HSE gives cubic NpNi$_2$ (Fd-3m, No. 227) a DOS near E$_F$ (about ±0.4 eV) of 0.403 states/eV per atom, a spin polarisation in the vicinity of the Fermi level of 9.50 % and a maximum spin magnetic moment on a single atom of 3.405 μ_B. vdW-DF2 predicts that triclinic Co$_7$Al$_{11}$Ge (P-1, No. 2) (well-separated dopants) has a DOS near E$_F$ (about ±0.4 eV) of 0.496 states/eV per atom. HSE predicts that Ge on the Ti site in corundum-type Ti$_2$O$_3$ (substitution level 1/16) has a DOS near E$_F$ (about ±0.4 eV) of 0.027 states/eV per atom. r2SCAN-L predicts that TaTi2Nb12 (I4/m) has a DOS near E$_F$ (about ±0.4 eV) of 1.474 states/eV per atom. HSE gives monoclinic SrCaN$_4$ (C2, No. 5) a DOS near E$_F$ (about ±0.4 eV) of 0.350 states/eV per atom, a G$_H$ of 29.76 GPa, an E$_{VRH}$ of 76.71 GPa and an isotropic Poisson ratio (VRH) of 0.289. BEEF-vdW gives MgFeBi2O6 (R3) a DOS near E$_F$ (about ±0.4 eV) of 0.360 states/eV per atom, a spin polarisation in the vicinity of the Fermi level of -92.19 % and a maximum spin magnetic moment on a single atom of 1.645 μ_B. DFT-LDA predicts that ZrIn6 (Fm-3m) has a DOS near E$_F$ (about ±0.4 eV) of 0.525 states/eV per atom. r²SCAN predicts that a neutral Mg-on-Ir antisite in Mg3ZrIr4 (P4/mmm) (32-atom cell) has a DOS near E$_F$ (about ±0.4 eV) of 0.299 states/eV per atom. GGA-PBEsol gives the neutral Al self-interstitial in orthorhombic LaIr$_2$Al$_3$ (Cmcm, No. 63) (supercell size: 24 atoms) a DOS near E$_F$ (about ±0.4 eV) of 0.428 states/eV per atom. r2SCAN+SOC gives Pt on the Pd site in tetragonal PdNi$_4$AlP (P4/mmm, No. 123) (substitution level 1/4) a DOS near E$_F$ (about ±0.4 eV) of 0.285 states/eV per atom. MS-B86bl gives In substituting for Si in W4C3Si (P63/mmc) (25% In) a DOS near E$_F$ (about ±0.4 eV) of 0.480 states/eV per atom. BLYP predicts that neutral H in an interstitial position in cubic LiTcF$_6$ (Fm-3m, No. 225) (supercell size: 32 atoms) has a DOS near E$_F$ (about ±0.4 eV) of 0.976 states/eV per atom.